Simulation summary

4H-SiC [P6$_{3}$mc, No. 186], Mo$_{\mathrm{Si}}$ center, polytype: 4H, site: Si (k), charge: -1, electron spin: 3/2, symmetry: ~Cs
functional: HSE06
net spin magnetization summed over all C sites: 0.47 electrons
net spin magnetization summed over all Mo sites: 1.95 electrons
net spin magnetization summed over all Si sites: 0.58 electrons